First-principles data

Task: estimate the HSE06 result for Ca3PN3 (space group P4/mmm) (on the lattice of Ca3BN3).
Answer: DOS near E_F (about ±0.2 eV) 0.246 states/eV per atom

Q: What does WC give for tetragonal WRu3Si2 (space group P4/mmm)?
A: The DOS near E_F (about ±0.2 eV) is 0.378 states/eV per atom.

Task: estimate the PBEsol result for tetragonal ZrTi2MoGe2 (space group P4mm).
Answer: DOS near E_F (about ±0.2 eV) 0.639 states/eV per atom, G_Hill 72.01 GPa, E_VRH 187.8 GPa, elastic stiffness constant C11 215.6 GPa, elastic stiffness constant C12 151.5 GPa and elastic stiffness constant C13 99.54 GPa

Q: What does PBEsol give for tetragonal Ag3Au2Zn (space group P4/mmm)?
A: The DOS near E_F (about ±0.2 eV) is 0.265 states/eV per atom, the direction-averaged Drude plasma frequency is 8.097 eV, the in-plane Drude plasma frequency is 8.177 eV, the unscreened plasma frequency along c is 7.935 eV, the direction-averaged resistivity scaling figure of merit (ρ_0λ) is 9.272 10⁻¹⁶ Ω m² and the resistivity–mean free path product in the basal plane is 9.047 10⁻¹⁶ Ω m².

Task: estimate the PBEsol result for AlB3P2As2 (space group P3m1) (+2% biaxial strain in the (0001) plane, other dimensions held).
Answer: DOS near E_F (about ±0.2 eV) 0.150 states/eV per atom, strain energy 8.364 meV per atom and average of the two in-plane principal stresses (tension taken as positive) 4.934 GPa

Task: estimate the LDA result for cubic Cr3Si (space group Pm-3n) (-1.2% isotropic strain within the (110) plane).
Answer: DOS near E_F (about ±0.2 eV) 0.632 states/eV per atom, strain energy 5.766 meV per atom and average of the two in-plane principal stresses (tension taken as positive) -7.044 GPa

Q: What does PBEsol give for trigonal TiW2 (space group P-3m1)?
A: The DOS near E_F (about ±0.2 eV) is 1.058 states/eV per atom, the average electron speed at the Fermi level is 3.837 10⁵ m/s, the direction-averaged Drude plasma frequency is 6.100 eV, the in-plane Drude plasma frequency is 6.190 eV, the unscreened plasma frequency along c is 5.915 eV and the direction-averaged resistivity scaling figure of merit (ρ_0λ) is 6.582 10⁻¹⁶ Ω m².

Task: estimate the TASK result for rhombohedral Ba2CdCu (space group R3m).
Answer: DOS near E_F (about ±0.2 eV) 0.864 states/eV per atom and average electron speed at the Fermi level 3.845 10⁵ m/s

Q: What does MS1 give for cubic TiAu3 (space group Pm-3m)?
A: The DOS near E_F (about ±0.2 eV) is 0.812 states/eV per atom, the average electron speed at the Fermi level is 3.877 10⁵ m/s, the electron spin polarization in an energy window around E_F is 41.36 % and the largest atomic spin magnetic moment is 1.291 μ_B.

Q: What does LDA give for orthorhombic Mg2Pd2Al (space group Immm) (uniaxial [001] strain of +1.5%, laterally clamped)?
A: The DOS near E_F (about ±0.2 eV) is 0.367 states/eV per atom, the strain energy is 1.299 meV per atom and the stress along the uniaxial loading direction (positive for tension) is 1.691 GPa.

Task: estimate the r2SCAN result for orthorhombic HfMo2NbN4 (space group Pmm2) (remark: doubtful: the average over energy may be far from the value at the Fermi level itself, and can even change the other way).
Answer: DOS near E_F (about ±0.2 eV) 0.290 states/eV per atom

Task: estimate the LDA result for tetragonal Zr5MoSi4 (space group P4/m).
Answer: DOS near E_F (about ±0.2 eV) 0.460 states/eV per atom

Task: estimate the r2SCAN+SOC result for rhombohedral BaPdZn2 (space group R-3m) (+2.4% isotropic strain within the (0001) plane).
Answer: DOS near E_F (about ±0.2 eV) 0.528 states/eV per atom, average electron speed at the Fermi level 5.424 10⁵ m/s, strain energy 12.04 meV per atom and average of the two in-plane principal stresses (tension taken as positive) 3.264 GPa

Q: What does rev-vdW-DF2 give for hexagonal Au3Sn2In (space group P-6m2)?
A: The DOS near E_F (about ±0.2 eV) is 0.331 states/eV per atom.

Task: estimate the HISS result for NbSiC (space group P4/nmm).
Answer: DOS near E_F (about ±0.2 eV) 0.387 states/eV per atom

Q: What does BEEF-vdW give for orthorhombic TiNbGe2Si2 (space group F222)?
A: The DOS near E_F (about ±0.2 eV) is 0.304 states/eV per atom.

Q: What does HSE06 give for cubic HfRhCo4 (space group F-43m) (at the lattice parameters of NbRhCo4)?
A: The DOS near E_F (about ±0.2 eV) is 0.575 states/eV per atom, the electron spin polarization in an energy window around E_F is -31.51 % and the largest atomic spin magnetic moment is 2.052 μ_B.

Task: estimate the LDA result for cubic Mn2CoGa (space group F-43m) (biaxially strained by +3.6% in the (001) plane, cell otherwise fixed) (remark: doubtful).
Answer: DOS near E_F (about ±0.2 eV) 0.350 states/eV per atom, average electron speed at the Fermi level 1.644 10⁵ m/s, electron spin polarization in an energy window around E_F 69.17 %, largest atomic spin magnetic moment 2.439 μ_B, strain energy 39.71 meV per atom and average of the two in-plane principal stresses (tension taken as positive) 14.84 GPa

Task: estimate the LDA result for La2PtAl3 (space group R-3m).
Answer: DOS near E_F (about ±0.2 eV) 0.567 states/eV per atom

Q: What does LDA (VWN) give for tetragonal CaAg5Si (space group P4/mmm)?
A: The DOS near E_F (about ±0.2 eV) is 0.340 states/eV per atom.

Task: estimate the LDA result for tetragonal VPdGa2 (space group P4/mmm) (at the lattice parameters of VNiGa2).
Answer: DOS near E_F (about ±0.2 eV) 0.511 states/eV per atom and average electron speed at the Fermi level 3.904 10⁵ m/s

Q: What does r2SCAN give for TaNbPd2 (space group P4/mmm)?
A: The DOS near E_F (about ±0.2 eV) is 0.760 states/eV per atom, the direction-averaged Drude plasma frequency is 6.427 eV, the in-plane Drude plasma frequency is 6.319 eV, the unscreened plasma frequency along c is 6.638 eV, the direction-averaged resistivity scaling figure of merit (ρ_0λ) is 7.300 10⁻¹⁶ Ω m² and the resistivity–mean free path product in the basal plane is 7.371 10⁻¹⁶ Ω m².

Q: What does MS2 give for AlPt2Ga (space group I4/mmm)?
A: The DOS near E_F (about ±0.2 eV) is 0.379 states/eV per atom and the average electron speed at the Fermi level is 8.870 10⁵ m/s.

Q: What does rVV10 give for Ta2VMnCo2 (space group C2/m)?
A: The DOS near E_F (about ±0.2 eV) is 1.274 states/eV per atom, the electron spin polarization in an energy window around E_F is -9.57 % and the largest atomic spin magnetic moment is 1.030 μ_B.

Q: What does r2SCAN give for Mo3Sn (space group P4/mmm)?
A: The DOS near E_F (about ±0.2 eV) is 0.954 states/eV per atom, the average electron speed at the Fermi level is 4.049 10⁵ m/s, the direction-averaged Drude plasma frequency is 5.802 eV, the in-plane Drude plasma frequency is 5.709 eV, the unscreened plasma frequency along c is 5.985 eV and the direction-averaged resistivity scaling figure of merit (ρ_0λ) is 7.524 10⁻¹⁶ Ω m².

Task: estimate the BEEF-vdW result for orthorhombic La2Ir2Zn (space group Immm).
Answer: DOS near E_F (about ±0.2 eV) 0.680 states/eV per atom

Task: estimate the OFR2 result for tetragonal BaHf2As2 (space group I4/mmm).
Answer: DOS near E_F (about ±0.2 eV) 0.724 states/eV per atom

Q: What does PBEsol give for tetragonal Ti4TaW3Al2 (space group P4mm)?
A: The DOS near E_F (about ±0.2 eV) is 0.758 states/eV per atom, the G_Hill is 66.72 GPa, the E_VRH is 176.6 GPa, the elastic stiffness constant C11 is 250.7 GPa, the elastic stiffness constant C12 is 141.7 GPa and the elastic stiffness constant C13 is 119.7 GPa.

Q: What does PBEsol give for TaPd2 (space group Immm)?
A: The DOS near E_F (about ±0.2 eV) is 0.585 states/eV per atom, the average electron speed at the Fermi level is 5.261 10⁵ m/s, the direction-averaged Drude plasma frequency is 5.598 eV and the direction-averaged resistivity scaling figure of merit (ρ_0λ) is 9.155 10⁻¹⁶ Ω m².

Task: estimate the rMGGAC result for orthorhombic RuCoAl (space group Cmcm) (+1.6% isotropic strain within the (001) plane).
Answer: DOS near E_F (about ±0.2 eV) 0.586 states/eV per atom, electron spin polarization in an energy window around E_F -45.63 % and largest atomic spin magnetic moment 2.183 μ_B

Task: estimate the PBEsol result for tetragonal SmAs2O4Br (space group P4/mmm).
Answer: DOS near E_F (about ±0.2 eV) 0.646 states/eV per atom, electron spin polarization in an energy window around E_F 98.24 % and largest atomic spin magnetic moment 4.934 μ_B

Q: What does HSE06 give for tetragonal Y4FeRuNi2 (space group I4/mmm)?
A: The DOS near E_F (about ±0.2 eV) is 0.285 states/eV per atom.